First-principles data

Within rev-vdW-DF2, the band of the Si-O stretch of O bonded to Hf and Si (mixed with the Hf-O stretch of O bonded to Hf and Si; one mode per cell) at the reacting site after the step Hf-O-H* + ZnEt2 → Hf-O-ZnEt* + C2H6 (earlier: HfCl4 binds at O-H and loses Cl as HCl, then H2O replaces the grafted group's Cl with OH, releasing HCl (three times)) on hydroxylated α-cristobalite SiO2(101) (single silanols, 4.9 OH/nm²) (1.6 nm² per periodic cell) (remark: not checked against measurements; the product may have lower forms) is found to have an infrared intensity (per cell, field normal to the surface) of 220 km/mol.